[LDA] InGaAlN3 [Cm, monoclinic], Pb_In center (site 2 of 2), sublattice concentration 1/6: net spin moment of the cell = 0.926 μB, largest spin moment on one atom = 0.236 μB
[r2SCAN] B3 magnesium telluride, Bi_Te center, sublattice concentration 1/16: net spin moment of the cell = 1 μB, largest spin moment on one atom = 0.410 μB
[PBE] LaOH [P4/nmm, tetragonal], N_O center, 6.25% N doping: net spin moment of the cell = 0.999 μB, largest spin moment on one atom = 0.432 μB
[PBE0] WMoSe3Te [P3m1], Nb substituting for Mo (next to 6 Se), 1 in 6 (remark: doubtful): net spin moment of the cell = 0.500 μB, largest spin moment on one atom = 0.185 μB
[PBE] CsRbNiF6 [F-43m, cubic], Sr_Rb center, sublattice concentration 1/4: net spin moment of the cell = 1 μB, largest spin moment on one atom = 0.202 μB
[PBE+D3(BJ)] WMoS2Te2 [P3m1], P substituting for S (next to 3 W), 25% P (remark: doubtful): net spin moment of the cell = 0.110 μB, largest spin moment on one atom = 0.035 μB
[PBE+D3(BJ)] ordered W0.5Mo0.5S1.5Se0.5 [P3m1, trigonal], neutral V_Mo center, 24-atom supercell (remark: doubtful: the moment doesn't fit the electron count, so bands are partly filled on this k-mesh): net spin moment of the cell = 1.812 μB, largest spin moment on one atom = 0.242 μB
[PBEsol] rhombohedral aluminium carbide, neutral V_C center (6-fold site), biaxially strained by +1.5% in the (0001) plane, cell of 49 atoms: net spin moment of the cell = 2 μB, largest spin moment on one atom = 0.043 μB